DFT results

| Compound | Symmetry | Case | Method | Lowest optical phonon at the zone centre (negative if imaginary) [cm⁻¹] |
|---|---|---|---|---|
| AgSbSe | C2/m | - | PET-OMat-S (machine-learned potential) | 22.13 |
| MgCaAsCl | R-3m | pressure: 6 GPa | LDA | 93.89 |
| InAgTe2 | I-42d | (100) plane strained biaxially by -0.8% | HSE06 | 31.39 |
| α-Co | P6_3/mmc | - | PET-OMat-S (machine-learned potential) | 154.3 |